Fe2 Mo1 Si1 [No. 123] by DFT (r2SCAN) -> DOS(EF) 0.25 per eV per atom
Ag2 La2 Zn3 [No. 12] by DFT (r2SCAN) -> DOS(EF) 0.58 per eV per atom